Crystal  Space group  Functional  Computed energy gap [eV]
monoclinic C14H24Ge2  C2/m, #12  rVV10  4.39